DFT results

When AgNCO [#6] is calculated with HSE06+D3, the E − E(Cmcm ordering) is 64.38 meV/atom.